Simulation summary

Q: What does RPBE//r2SCAN+rVV10 give for the etch step *Ni + *I → NiI(g) (the Ni is an adatom, and takes I from the terrace) on Ni(111) at a terrace loading of 1.2 I/nm² (surface area of 0.83 nm² per cell) (remark: not checked against measurements; the open-shell product is less sure)?
A: The highest overall barrier between any state and a later state, with the desorption step counted is 2.56 eV.

Q: What does optB88-vdW//rev-vdW-DF2 give for (CH3)3CNH2 adsorbed on Ru(0001) precovered with 1.3 hfac per nm² (1.59 nm² cell, hfac: hexafluoroacetylacetonate) (remark: the same calculation in rev-vdW-DF2 missed its lab check on clean surfaces; the clean surface's cell may differ in width)?
A: The ΔE_ads relative to the clean surface (positive = weaker adsorption) is -0.68 eV.

Q: What does rev-vdW-DF2 give for BH2 adsorbed on Mo(110) with a precoverage of 4.5 N(CH3)2 nm⁻² (in-plane cell area 1.12 nm²) (remark: the layer rearranges into a higher form than its reference, and a lower one may exist)?
A: The net Bader charge of the adsorbate is -0.74 e, the adsorbate-induced work function change is 0.11 eV and the highest-frequency harmonic mode of the adsorbate is 2470 cm-1.

Task: estimate the HSE06 on r2SCAN+rVV10 geometries result for a substrate-free ZrO2 film with a thickness of 8 cation layers, cut parallel to the (011) plane of the polar Pca21 crystal (c is the polar axis, 3 O exchanged for 2 N, 1× per 38 Å² on each surface) (remark: not checked against measurements; includes the effect of the field from its faces' net charge; the bare film is only metastable).
Answer: E_sub per 2 N replacing 3 O (bare film reference, NH3 source, H2O by-product, negative if favorable) 3.675 eV

Task: estimate the binary-encounter-Bethe (BEB) theory on G0W0 levels//ωB97X-D3(BJ) result for gaseous SiH3(OPh) (name: (phenoxy)silane) (remark: this method missed its lab check).
Answer: maximum total electron ionization cross section σ_max 19.5 Å²

Q: What does r2SCAN+rVV10 give for a single In adatom at a close-packed step of Pt(100) (remark: the program warned about an electronic state)?
A: The distance to the nearest Pt atom at the step's foot is 2.73 Å, the QTAIM charge at the foot of the step is 0.80 e and the unsigned Hirshfeld atomic spin moment at the foot of the step is 0.00 Bohr magnetons.

Task: estimate the binary-encounter-Bethe (BEB) theory on G0W0 levels//ωB97X-D3(BJ) result for gaseous AsMe2(SMe) (name: (methanethiolato)dimethylarsine) (remark: this method missed its lab check).
Answer: maximum total electron ionization cross section σ_max 18.4 Å²

Task: estimate the r2SCAN+rVV10 result for a zero-bias MIM junction of FE ZrO2(001) (Pca2_1) with W(110) on both sides (8 cation planes thick, bcc W strained to fit the film, abrupt single-domain model, polarization counted from cubic fluorite, with 1 O added for each outermost cation at its top interface, at the top electrode) (remark: this method missed its lab check; includes any change in the interface's bonding).
Answer: n-type SBH difference between polarization states (away from minus toward the electrode) 0.64 eV and effective electrode screening length (λ_eff) 0.054 Å

Task: estimate the RPBE//rev-vdW-DF2 result for adsorbed AlH2Cl on θ-CuAl2(101) with mixed Al/Cu termination (remark: the same calculation in rev-vdW-DF2 missed its lab check).
Answer: adsorption energy ΔE_ads (exothermic negative) -1.04 eV and ΔEf (vs. Al(s), HCl(g), H2(g)) -1.24 eV

Task: estimate the r2SCAN meta-GGA result for Ni on Zn's site in ZnTe (F-43m) (net spin 2 μB at charge 0 and 1 μB at charge -1).
Answer: generalised configuration coordinate offset ΔQ between the 0 and -1 charge states 2.80 amu^½ Å and maximum atomic displacement between charge states 0 and -1 0.12 Å

Q: What does r2SCAN+rVV10 give for nonpolar orthorhombic Pbcn Hf0.5Zr0.5O2 co-doped with 6.25% Al on the cation sublattice and 3.12% Cl on the anion sublattice (zero external stress, random alloy modelled by one Hf15Zr15Al2O62Cl2 SQS) (remark: not checked against measurements)?
A: The smallest of the three pseudocubic lattice parameters is 4.997 Å, the median of the three pseudocubic lattice parameters is 5.161 Å and the longest pseudocubic lattice parameter is 5.596 Å.

Q: What does binary-encounter-Bethe (BEB) theory on G0W0 levels//ωB97X-D3(BJ) give for gaseous GaH3(OH2) (name: aquatrihydridogallium) (remark: not checked against measurements)?
A: The total ionisation cross section σ_ion for 12 eV electrons is 0.404 Å², the total ionisation cross section σ_ion for 15 eV electrons is 1.28 Å², the total ionisation cross section σ_ion for 20 eV electrons is 2.77 Å², the total ionisation cross section σ_ion for 30 eV electrons is 4.87 Å², the total ionisation cross section σ_ion for 50 eV electrons is 6.62 Å² and the total ionisation cross section σ_ion for 70 eV electrons is 7.03 Å².

Task: estimate the PBEsol on HSE06 geometries result for a defect pair of a vanadium-for-Si substitution and a Cl-for-C substitution in 4H-silicon carbide (4H polytype, charge 0, spin 1, on the quasi-cubic site of C and the quasi-cubic site of Si, about Cs symmetry, nucleus: Si with 4 C at 1.84 to 1.93 Å, 2.7 Å from the atom with the most spin, mean of 2 alike) (remark: the isotropic part lacks core polarization).
Answer: A_iso(²⁹Si) -21.2 MHz and b(²⁹Si) (A∥ = a + 2b) -0.77 MHz

Task: estimate the HSE06 on r2SCAN+rVV10 geometries result for a free-standing (100) film of 6 cation layers cut from antipolar orthorhombic (Pbca) HfO2 (indexed on a 10.0 × 5.2 × 5.0 Å cell, with 1 HCl taken up on each face per 26 Å² cell) (remark: not checked against measurements; the bare film is only metastable; sensitive to the arrangement of H).
Answer: IE shift vs. bare film (from bulk Ev, avg. of both faces) 0.72 eV

Task: estimate the r2SCAN molecular dynamics result for the recoil ejection of Br from the surface of (110) surface of aluminum, initially bare, with 2.2 bromine atoms added per square nanometer (kick along the outward normal to the Br atom, which has 1 Br-Al bond to the surface and is outermost, 0.90 nm² cell at 0 K, one trajectory after a recoil of 3.346 eV, the departing fragment being the kicked atoms with any ligands that hung on them, less any that have broken away).
Answer: restoring force acting on the outgoing fragment, t = 21.57 fs 1.90 eV/Å, restoring force acting on the outgoing fragment, t = 40.65 fs 1.92 eV/Å, restoring force acting on the outgoing fragment, t = 71.81 fs 2.05 eV/Å, restoring force acting on the outgoing fragment, t = 124.84 fs -3.70 eV/Å, restoring force acting on the outgoing fragment, t = 156 fs 1.91 eV/Å and restoring force acting on the outgoing fragment, t = 239.95 fs -3.72 eV/Å

Task: estimate the r2SCAN meta-GGA result for Ca on Ga's site in GaAl3P4 (P-43m) (an ordered alloy).
Answer: Bader charge of the Ca atom in charge state -1 1.42 e

Task: estimate the HSE06 on r2SCAN geometries result for an O atom (bonded to 3 In; 2.97 Å from the defect) at an O vacancy holding one H (charge -1; as H on metal; the missing O was bonded to 2 In and 2 Zn; nearest metals Zn at 2.1 Å, Zn at 2.2 Å, In at 2.5 Å, In at 2.5 Å and In at 3.2 Å) in indium zinc oxide (amorphous, 2 In per 1 Zn) (remark: such values missed their lab check; a learned potential made the glass; the structure isn't a minimum in HSE06; it may ionize in a larger cell; metals trap two of the electrons, and in HSE06 such forms are almost never as stable as charge +1; includes a lasting rearrangement of the glass).
Answer: ¹⁷O C_Q 5.46 MHz

Q: What does binary-encounter-Bethe (BEB) theory on G0W0 levels//ωB97X-D3(BJ) give for gaseous AlCl3(SMe2) (name: trichloro(dimethyl sulfide)aluminium) (remark: not checked against measurements)?
A: The Maxwellian electron-impact ionization rate coefficient at Te = 2 eV is 4.2e-16 m³/s, the Maxwellian electron-impact ionization rate coefficient at Te = 3 eV is 4.1e-15 m³/s, the Maxwellian electron-impact ionization rate coefficient at Te = 5 eV is 3e-14 m³/s and the Maxwellian electron-impact ionization rate coefficient at Te = 10 eV is 1.6e-13 m³/s.

Q: What does r2SCAN+rVV10 give for the reaction O-H* + ZrBr4 → O-ZrBr3* + HBr (first ligand exchange) on hydroxylated α-Al2O3(0001) surface bearing 15.3 bridging OH per nm² (in-plane supercell area of 1.37 nm²)?
A: The calculated pre-reaction bandgap of the thin slab with surface states included is 4.97 eV and the calculated energy gap of the reacted thin slab including surface states once any gaseous product has left is 4.10 eV.

Task: estimate the rev-vdW-DF2 result for CH3NCH2 adsorbed on Al-terminated NiAl(100).
Answer: change in zero-point energy upon adsorption 0.04 eV, net Bader charge of the adsorbate -1.59 e, work-function difference between the surface with and without the adsorbate, one adsorbate per 1.0 nm² -0.40 eV and highest-frequency harmonic mode of the adsorbate 2972 cm-1

Task: estimate the r2SCAN meta-GGA result for rhenium at the coincidence-lattice interface of copper (111) with the nitrogen-terminated (0001) face of WC-type TaN (0.66 nm² of interface per solute atom, surface cell ratio 4:3, relative rotation 30°, residual TaN strain -0.6% / -0.6%) (remark: this method missed its lab check; an idealized interface, with no sites tried inside the TaN; the fracture surfaces are metastable).
Answer: effect of solute on work of separation, per solute atom, Rice-Wang (positive = cohesion-enhancing, negative = embrittling), TaN-side fracture surface carrying the solute -0.47 eV and ΔW_sep (solute on the TaN fracture surface) -0.11 J/m^2

Q: What does PBEsol on r2SCAN geometries give for Fe diffusion via vacancies in TiAlN2 (I4_1/amd) (atomically ordered alloy, impurity substituting for nitrogen and paired with a vacant nitrogen site) (remark: not checked against measurements)?
A: The impurity–vacancy binding energy (positive if attractive) is 0.92 eV.

Task: estimate the PW6B95-D3(BJ)//ωB97X-D3(BJ) result for the reactant complex of the gas-phase oxidative addition Ru(cod)(CO)2 + H2O → RuH(cod)(OH)(CO)2 (singlet; cod: 1,5-cyclooctadiene) (remark: not checked against measurements).
Answer: ΔH(298 K) relative to separated reactants -20.2 kJ mol⁻¹

Task: estimate the result of a collision-limit estimate on PBE0-D3(BJ) with Lindemann falloff for the gas-phase reaction cyclo[C(CHCHO)CHCHCHCH] → cyclo[C(CHCO)CHCHCHCH] + H (remark: not checked against measurements).
Answer: log10 of an upper bound on the rate constant in s⁻¹ at 300 °C, in 100 Pa of N2 -9.5